RhSi (Pnma), Cu migration by the vacancy mechanism, on Rh's site, paired with a vacancy of Rh, axes b < a < c by r²SCAN → QTAIM (Bader) net atomic charge of Cu at the saddle point -0.12 e, Cu magnetic moment at the saddle point 0 Bohr magnetons, relaxation volume at the saddle point 1.6 Å^3, shortest Cu–Si separation in the transition-state geometry 2.36 Å, shortest Cu–Rh separation in the transition-state geometry 2.54 Å
pristine Cu(100), surface Cu atom (bonded to H and 8 Cu, and to Si of the adsorbate; 0.1 Å above the adsorbate-free surface's top heavy atom; one of 2 alike) beside intact adsorbed SiH4, adsorption density 0.99 nm⁻² by r²SCAN on r²SCAN+rVV10 geometries (remark: at best metastable, as a reacted form is lower) → ground-state q_Bader(Cu) 0.01 e, net Bader charge of the core-ionized copper atom, core-hole charge included 0.50 e
monoclinic hafnia, Ca–Cu defect pair (Ca_{Hf}–Cu_{i}), charge +1, atom: Cu with 4 O at 1.82 to 1.85 Å, 1 Ca at 2.56 Å and 1 Hf at 2.59 Å, part of the defect by r²SCAN → Cu Bader charge q (ground state) 1.15 e
copper(I) oxide (Pn-3m, no. 224), Cl–N defect pair (Cl_{O}–N_{O}), charge state 0 by r²SCAN → Bader charge of one Cu atom 1.0 Å from the defect center 0.45 e, Bader charge of one O atom 2.3 Å from the defect center -1.09 e, Bader charge of one Cu atom 2.3 Å from the defect center 0.48 e, Bader charge of one Cu atom 2.4 Å from the defect center 0.47 e, Bader charge of one Cu atom 2.5 Å from the defect center 0.52 e, avg. Bader charge (2 Cu sites, 3.1 Å from defect center) 0.53 e
silicon carbide (P63mc, no. 186), interstitial Cu at the (5,3) triple Shockley stacking fault on the (0001) plane, 4H, Zhdanov sequence towards the Si face, q = +1 by r²SCAN (VASP) → net Bader charge of Cu on the most stable site near the fault center 0.3 e, nearest-neighbour Cu-C distance at the most stable site near the middle of the fault 1.966 Å
gallium nitride (P63mc, no. 186), cleavage along a (10-10) plane decorated with Cu interstitials, wurtzite-type, Cu sheet concentration 1.51 nm⁻², i.e. 1 per 4 (1×1) cells of the plane, no net charge, interplanar gap of 1.84 Å at the cut, each half ending in Ga and N, Cu inside the crystal prior to cleavage by r²SCAN → Bader charge on Cu 0.41 e, minimum Cu-N distance 2.004 Å, dilation normal to the plane of the sheet 0.13 Å
purple plague (Fm-3m, no. 225), vacancy-assisted Cu migration, replacing aluminum, with an aluminum-site vacancy as its partner by r²SCAN → QTAIM (Bader) net atomic charge of Cu at the saddle point 0.07 e, Cu magnetic moment at the saddle point 0 Bohr magnetons, relaxation volume at the saddle point -1.4 Å^3, shortest Cu–Au separation in the transition-state geometry 2.64 Å, shortest Cu–Al separation in the transition-state geometry 2.87 Å
NbSi2 (P6222), interstitial Cu by r²SCAN → Bader charge on Cu -1.61 e, atomic magnetic moment of copper 0 Bohr magnetons, relaxation volume 16.3 Å^3, minimum Cu-Si distance 2.12 Å, minimum Cu-Nb distance 2.68 Å